First-principles data

HSE06 predicts that Cd2SnGeP4 [No. 82] has a volume of 24.0 Å³/atom.
HSE06 predicts that LiBa4CuO4(CO3)2 [I-42m] has a volume of 14.1 Å³/atom.